Calculated properties

When Ru3Pt2Ag (010) (Cm, No. 8) (d_slab = 4.1 Å) is calculated with mBEEF, the calculated band gap is 0.0 eV.
When D0a NbPt3 (100) (d_slab = 6.8 Å) is calculated with LDA (remark: doubtful: it includes the strain energy of another functional's geometry), the surface energy γ is 2.2 J/m².
When Ta6SnPb (F4_132, No. 210) is calculated with r2SCAN, the near-Fermi-level density of states (DOS, window half-width ≈ 0.4 eV) is 0.901 states/eV per atom.
When substitutional Sr on the Ba site (Sr(Ba)) (site 2 of 3) in Ba3LaTi4O12 (P4/mmm, No. 123) (1/6 substitution) is calculated with PBEsol, the ΔE_sub is -0.2 eV.
When Y2ZrAs3 (110) (I4/mmm, No. 139) (d_slab = 8.4 Å) is calculated with HSE06, the E_vac − EF is 3.5 eV.
We ran LDA on K2MnH6 (110) (Fm-3m, No. 225) (d_slab = 8.6 Å) and found that its max. atomic spin moment ms is 3.353 μ_B.
We ran HSE06 on Ca2MoO5 (100) (C2, No. 5) (d_slab = 12.9 Å) and found that its ionization potential (IP) is 6.3 eV.
We ran r2SCAN on La2Mn2CGe2 (010) (C2/m, No. 12) (d_slab = 6.1 Å) (remark: doubtful) and found that its E_vac − EF is 3.6 eV.
We ran r2SCAN on CrAlF6 (R-3) and found that its enthalpy of formation is -3.5 eV atom⁻¹.
When MoRh (110) (P4/mmm, No. 123) (d_slab = 9.6 Å) is calculated with r2SCAN+SOC, the E_vac − EF is 4.5 eV.
We ran r2SCAN on the (100) surface of YIrZn (Cmcm) (8.3 Å film) and found that its E_vac − EF is 3.4 eV.
We ran PBEsol on a neutral Si-on-Mn antisite (site 3 of 3) in Mn4Fe2GeSi (P-4m2) (32-atom cell) (remark: doubtful) and found that its near-Fermi-level density of states (DOS, window half-width ≈ 0.4 eV) is 0.639 states/eV per atom, its spin polarisation in the vicinity of the Fermi level is 63.49 %, its total spin moment ms of the cell is 19.02 μ_B and its max. atomic spin moment ms is 2.420 μ_B.
When Pd9SnPb2 (P-3m1, No. 164) is calculated with SCAN+rVV10, the V/N is 16 Å3/atom.
When a neutral Co-on-Rh antisite (next to 2 Co and 10 Rh) in Rh7Co (Fm-3m) (32-atom cell) is calculated with HSE06 (remark: not the ground state), the near-Fermi-level density of states (DOS, window half-width ≈ 0.4 eV) is 0.713 states/eV per atom, the spin polarisation in the vicinity of the Fermi level is -2.57 % and the max. atomic spin moment ms is 2.537 μ_B.
When a (010) film of CaInBr3 (about 14 Å thick, with Tl for the outermost In) is calculated with LDA, the electron affinity (EA) is 3.0 eV.
We ran r2SCAN+D3(BJ) on a 2D form of WSSe (Pm, No. 6) (2L) (remark: doubtful) and found that its ionization potential (IP) is 5.3 eV.